DFT results

[r2SCAN+rVV10] wurtzite GaN containing 8.33 at.% lanthanum relative to total cations, (0001) film, +3% epitaxial strain, one Ga44La4N48 SQS supercell (remark: not checked against measurements): cell length a = 3.346 Å, lattice constant c = 5.155 Å
[PBEsol] Sb-doped polar orthorhombic ZrO2 (Pca2₁) with Sb on 12.5% of cation sites and charge-compensating vacancies on 3.12% of O sites, 0 GPa, Zr28Sb4O62 quasirandom supercell, single configuration, single domain, 1-axis on the long axis, 3-axis on the polarization vector as defined from cubic fluorite (remark: not checked against measurements): piezoelectric constant e31 = -1.95 C/m², piezoelectric constant e32 = -1.95 C/m², piezoelectric constant e15 = -0.61 C/m², piezoelectric constant e24 = 0.76 C/m²
[ωB97M-V/SMD//B3LYP-D4] the aqueous cleavage of the Si-N bond of SiH-NH at a corner of the cage Si4(NH)6, whose other corners bear H (a cluster model of silicon nitride) by F⁻, 3 further explicit waters, etchant at 1 mol/L, associative path (remark: this method missed its lab check; ωB97M-V's Si-N barriers are far below those from measured etch rates): in vacuo electronic energy contribution to the free energy of activation at 25 °C = -65.2 kJ mol⁻¹, continuum solvation contribution to ΔG‡ at 25 °C = 40.0 kJ mol⁻¹, zero-point energy contribution to the Gibbs free energy of activation at 25 °C = 16.5 kJ mol⁻¹, ΔH‡_thermal (25 °C, excl. ZPE) = -4.9 kJ mol⁻¹, −TΔS contribution to ΔG‡ at 25 °C = 66.6 kJ mol⁻¹
[HSE06] ZnO (zinc oxide), Zn-site Li, total spin moment of 1 μB in the 0 charge state and 0 μB in the -1 charge state (remark: this level is far from its measurements; from an extrapolated curve; such barriers missed their lab check, and real ones can be far lower): classical hole-capture energy barrier from the crossing of the configuration-coordinate curves, initial charge -1 = 0.06 eV
[HSE06 (relaxed in HSE06)] an O vacancy in amorphous In-Ga oxide (In:Ga = 2:1) (remark: a learned potential made the glass; not checked against measurements): standard deviation over samples of the long-range migration barrier from the deepest site, charge +2 = 0.18 eV
[r2SCAN ΔSCF] 4H-SiC (P63mc), B on C's site next to a vacancy of C, 4H polytype, charge +1, on the C site with 4 Si at 1.89 Å, atom: Si with 2 C at 1.85 to 1.86 Å and 1 B at 1.87 Å, 1.9 Å from the defect (remark: such values missed their lab check; the frozen core may make Si's shifts 10 to 20% too large): Si 2p XPS chemical shift vs. the equivalent site in the defect-free crystal = -0.15 eV, Si 2p binding energy minus its site-averaged value in the defect-free lattice = -0.13 eV, initial-state contribution to the Si 2p core-level shift relative to the same site in the perfect crystal = 0.27 eV, screening contribution to the Si 2p binding-energy shift with respect to the corresponding site in the pristine crystal = -0.42 eV
[DD-RSH-CAM] wurtzite CdSe (P63mc), Li on Cd's site (remark: a further charge may be stable; this method missed its lab check): most positive thermodynamically stable charge state = 1 e, q_min (lowest stable charge state) = -1 e
[RPBE + dilute-defect thermodynamics with r2SCAN vibrations] Al-Zr compound Al3Zr (Pm-3m), Zr antisite on the Al site (remark: not checked against measurements): log10 of the equilibrium defect concentration per lattice site at 400 °C in the stoichiometric crystal = -5.3, log₁₀ of the thermal-equilibrium defect concentration per lattice site at 400 °C for an 0.2 at.% Al excess = -8.2, log₁₀ of the thermal-equilibrium defect concentration per lattice site at 400 °C for an 0.2 at.% Zr excess = -2.7
[optB86b-vdW] a parallel bilayer of PtS2 on H-MoTe2 in AbA BcA stacking, sites lettered from the bottom, anions in capitals, strained to a common lattice (remark: not checked against measurements): valence band maximum with respect to the top-surface vacuum level = -5.524 eV, conduction band minimum relative to the top vacuum level = -4.721 eV
[r2SCAN+rVV10] a free-standing (211) film of 3 cation layers cut from antipolar orthorhombic (Pbca) ZrO2, indexed on a 10.1 × 5.3 × 5.1 Å cell, bare (remark: not checked against measurements): effective coordination number (ECN) in cation layer 1 from the surface, top and bottom averaged = 5.7, effective coordination number (ECN) in cation layer 2 from the surface, top and bottom averaged = 6.8
[harmonic transition-state theory on optB88-vdW//rev-vdW-DF2] the reaction IrI* → Ir* + I* on Al/Ir-terminated IrAl(110) (remark: the same calculation in rev-vdW-DF2 missed its lab check on barriers): log10 of the rate constant of the forward reaction in s⁻¹ at 200 °C = 8.6, log10 of the rate constant of the forward reaction in s⁻¹ at 300 °C = 9.3, log10 of the rate constant of the forward reaction in s⁻¹ at 400 °C = 9.8, log₁₀(k_−1/s⁻¹), reverse step, per site with θ = 1 for each reacting adsorbate, T = 300 °C = 11.1
[RPBE//rev-vdW-DF2] elementary step SiHCH2CHCH2* + * → SiCH2CHCH2* + H* on CoSi2(111) with Si termination (remark: not checked against measurements): reaction energy for separately adsorbed reactants and products = -0.57 eV